DFT results

Calculations on Ni4AgCuSn2 (Pm) (+4.5% shear strain between [001] and [010]) with PET-OMat-S (machine-learned potential) yield a strain-induced change in total energy of 3.397 meV/atom and a shear stress component of 1.699 GPa.
Calculations on Ta3VO8 (P2/m, no. 10) (ε_biax = +1% in the (001) plane) with GGA-PBE (remark: doubtful) yield a strain-induced change in total energy of 1.651 meV/atom.
With GFN1-xTB (tight binding), we obtain for InAl3NAs3 (Cm, no. 8) (ε_biax = +2% in the (001) plane) a strain-induced change in total energy of 3.306 meV/atom and an avg. in-plane stress (+ = tension) of 1.325 GPa.
With GGA-PBEsol, we obtain for a freestanding sheet of TlI (in-plane ε_xx = ε_yy = +4.5%) a strain-induced change in total energy of 19.94 meV/atom and an average in-plane stress σ_2D (+ tensile, − compressive) of 1.103 N/m.